DFT results

Crystal, Space group, Theory, Formation energy [eV atom⁻¹]
K2CaMgAs2, "P-4m2, No. 115", rVV10, -0.81